First-principles data

baddeleyite-type O2Ti, at 7.5 GPa by PBEsol → lattice constant a 4.712 Å, unit-cell edge length b 4.845 Å, cell parameter along the c axis 4.915 Å, density 4.796 g/cc, mean nearest-neighbour distance 1.910 Å, average distance from the Ti site to its 7 nearest neighbors 1.997 Å [experiment: O2Ti (akaogiite, P21/c) at ambient pressure: density 4.72 g/cm³]
HfO8TiZr2 (space group P2, no. 3) by GLLB-SC (remark: doubtful) → hole conductivity effective mass (directional harmonic mean) 3.905 m0
GeSe6Sn2, sheet, +3% biaxial strain in its plane by PBEsol → calculated bandgap energy 0.56 eV
tetragonal HfO2, at 5 GPa by PBE → ΔV/V -2.627 %